Computed values

According to DFT (r2SCAN), the Mg_Fe defect in cubic FeNaFr2Cl6 in Fm-3m, no. 225 (1 in every 4 substituted) has a substitutional energy of -1.25 eV.

At the MACE-MPA-0 (machine-learned potential) level, the Ge_Sc defect in rock-salt scandium monoselenide (1 in every 16 substituted) shows a substitutional energy of 3.27 eV.